When Ba2AuBi (Fm-3m) is calculated with r2SCAN+rVV10, the computed bandgap is 0.69 eV.
We ran r2SCAN+rVV10 on Cs2Rb6Pd (P-3m1) and found that its volumetric mass density is 2.04 g/cm^3, its energy of cohesion is 1.15 eV/atom and its D(E_F) is 0.56 per eV per atom.
We ran GGA-PBEsol on LiGaTiGeO6 (R3) and found that its heat of formation is -2.26 eV/atom.
We ran DD-r2SCANH on CaSc2O4 (Pnma) and found that its computed bandgap is 6.23 eV.